formula; space group; system; method; result
Hf2Ti4NiSb; Pm; +0.8% (100) biaxial strain; r2SCAN meta-GGA; "lattice constant a 5.159 Å; lattice constant b 5.204 Å; lattice constant c 5.293 Å; density 8.516 g/cm³; mean distance to the nearest neighbour 2.593 Å; shortest distance from Ti to its first shell of neighbours 2.477 Å"
Ti12HfIn3; Imm2; at 6 GPa; r2SCAN meta-GGA; "lattice constant a 5.859 Å; lattice constant b 9.410 Å; lattice constant c 10.07 Å; density 6.563 g/cm³; mean distance to the nearest neighbour 2.872 Å; shortest distance from Hf to its first shell of neighbours 2.892 Å"
Sc2ZrPd; P4/mmm; -1% (001) biaxial strain; r2SCAN meta-GGA; "lattice constant a 3.287 Å; lattice constant c 7.645 Å; density 5.780 g/cm³; mean distance to the nearest neighbour 2.926 Å; shortest distance from Zr to its first shell of neighbours 3.201 Å; longest distance from Zr to its first shell of neighbours 3.287 Å"
FeAlO4; I4_1md; -; r2SCAN meta-GGA; "lattice constant a 6.173 Å; lattice constant c 5.615 Å; density 4.558 g/cm³; mean distance to the nearest neighbour 1.819 Å"